Crystal; Space group; Case; Theory; Average volume per atom [Å³/atom]
monoclinic ordered CdS0.25Se0.75; Pm, no. 6; ε_biax = +0.8% in the (001) plane; revTPSS; 28.4